{"compound": "amorphous InGaZnO4 (cooled at 3 K/ps)", "system": "O atom (bonded to 1 In, 1 Ga and 2 Zn; 2.90 Å from the defect) at an O vacancy holding two H (charge 0; as two H on metals; the missing O was bonded to 2 In, 1 Ga and 1 Zn; nearest metals Ga at 1.7 Å, Zn at 2.0 Å, In at 2.2 Å, In at 2.6 Å and Zn at 3.3 Å)", "method": "DFT (r2SCAN)", "remark": "such values missed their lab check; a learned potential made the glass", "¹⁷O QCC (C_Q) [MHz]": 2.20, "asymmetry ηQ of the quadrupole coupling tensor": 0.29}